We ran r2SCAN on Mo substituted for Cu at the (211) twin boundary of θ-phase CuAl<sub>2</sub> (substituting on the most compressed Cu site, one solute atom per 0.74 nm²) (remark: not checked against measurements) and found that its segregation energy from a substitutional site in bulk CuAl2 (negative if bound) is -0.09 eV.
We ran r2SCAN on W substituting for Al at the coincidence interface of Al-terminated θ-CuAl2(001) with Ti(0001) (substituting on the most open Al site, one solute atom per 1.08 nm², matched at 3:15 surface cells, rotated by 15°, Ti strained by 0.1% and -3.6%) (remark: not checked against measurements; an idealized interface, with no sites tried inside the Ti; the partner has distorted; the host has moments that may be an artifact; the interface was relaxed in a higher electronic state) and found that its segregation energy from a substitutional site in bulk CuAl2 (negative if bound) is -0.13 eV.
We ran r2SCAN on W substituting for Cu at the coincidence interface of Al-terminated θ-CuAl2(001) with O-terminated α-quartz SiO2(0001) (substituting on the most compressed Cu site, one solute atom per 1.08 nm², matched at 3:5 surface cells, rotated by 15°, SiO2 strained by 3.5% and -0.4%) (remark: not checked against measurements; an idealized interface, with no sites tried inside the SiO2; the partner has distorted; the solute relaxes over 1 Å off that site) and found that its segregation energy from a substitutional site in bulk CuAl2 (negative if bound) is 0.16 eV.